* O-covered Ir(111) (0.25 ML, fcc sites, 2×2), C atom (bonded to H, 2 C and Ir, and to Ir of the surface) of intact adsorbed (1,5-cyclooctadiene)(ethylcyclopentadienyl)iridium, adsorbed at an areal density of 0.98/nm²: r2SCAN ΔSCF on r2SCAN+rVV10 geometries (remark: not checked against measurements) core-level C 1s binding-energy shift (relative to C bonded to H, 2 C and Ir in gaseous Ir(EtCp)(cod), 1.43, 1.43 and 2.24 Å from its heavy neighbours, after adding the adsorbate-free surface's work function) 0.57 eV, initial-state part of the C 1s shift (relative to C bonded to H, 2 C and Ir in gaseous Ir(EtCp)(cod), 1.43, 1.43 and 2.24 Å from its heavy neighbours, after adding the adsorbate-free surface's work function) 2.50 eV, final-state (screening) part of the C 1s shift (relative to C bonded to H, 2 C and Ir in gaseous Ir(EtCp)(cod), 1.43, 1.43 and 2.24 Å from its heavy neighbours, after adding the adsorbate-free surface's work function) -1.93 eV
* CoSi2(111) without adsorbates, its outer trilayer consisting of one Co plane between two Si planes, C atom (in C4CoO4; bonded to O and Co; C-O 1.14 Å, C-Co 1.78 Å; one of 4 alike) of reacted Co2(CO)8 (split into 2 × C4CoO4 (on Co and Si)), adsorbed at an areal density of 0.91/nm²: RPBE ΔSCF on r2SCAN+rVV10 geometries (remark: not checked against measurements; other products may be lower) core-level C 1s binding-energy shift (relative to C bonded to O and Co in gaseous Co2(CO)8, a mean over 6 such atoms, after adding the adsorbate-free surface's work function) -1.95 eV